Computed values

Within PBEsol at r2SCAN's lattice, the P–Al complex (P_{Te}–Al_{Zn}) in zinc telluride (ZnTe) (charge 0, C3v symmetry) (remark: the defect has a further local mode, which wasn't calculated; further local modes may be missing) is found to have a bond length Al-P (at the defect, 64-site cell, one k-point) of 2.361 Å.